Calculated properties

1. rhombohedral Pd<sub>3</sub>Au<sub>3</sub>Sn<sub>2</sub> in R3m, on the lattice of Pd3Cu3Sn2: PBE computed VBM–CBM gap 0.00 eV
2. cubic WN<sub>2</sub> in Fd-3m, +3% uniaxial strain along [001]: PBEsol electron band mass 0.14 m0